DFT results

Task: estimate the DFT-PBE result for monoclinic Cr3Se4 (+1% uniaxial strain along [010]).
Answer: volume 20.1 Å³/atom